Relaxed structures from a DFT study of the aqueous cleavage of the Si-O bond of Si(OPO(OH)2)(OSiH3)2-OSiH3 (a cluster model of SiO2) by H3PO4; 3 further explicit waters

They can include metastable forms and fragments. Learned potentials proposed many of the starting structures.

The reactants' complex (20 H, 14 O, 2 P and 4 Si atoms, singlet), relaxed in B3LYP-D4 in a continuum of water:
40
pbc="F F F"
O 0.026 1.33 -2.047
P -0.112 -0.213 -2.226
O 0.895 -0.605 -3.344
O -1.487 -0.689 -2.54
O 0.387 -0.881 -0.89
Si 1.294 -0.68 0.462
O 0.654 -1.557 1.643
Si -0.16 -1.641 3.08
O 1.398 0.875 0.807
Si 1.486 2.322 1.581
O 2.77 -1.275 0.109
Si 3.891 -2.253 0.861
O -1.329 2.379 -0.166
P -2.358 1.683 0.662
O -3.746 1.578 -0.051
O -2.637 2.426 2.031
O -1.943 0.271 1.165
O -3.64 0.97 -2.526
O 3.361 -0.456 -2.611
O -2.629 -1.71 -0.267
H 1.891 -0.539 -3.108
H -2.293 -1.443 -1.156
H -0.21 -0.303 3.709
H 0.59 -2.576 3.95
H -1.522 -2.165 2.844
H 0.346 2.468 2.51
H 2.753 2.359 2.35
H 1.488 3.404 0.574
H 4.164 -1.731 2.219
H 3.364 -3.633 0.943
H 5.111 -2.21 0.028
H -0.533 1.756 -1.296
H -3.711 1.362 -1.061
H -2.689 3.396 1.968
H -3.459 1.745 -3.079
H -2.84 0.393 -2.607
H 3.937 -1.085 -3.075
H 3.334 -0.766 -1.683
H -2.248 -0.536 0.594
H -3.593 -1.77 -0.359
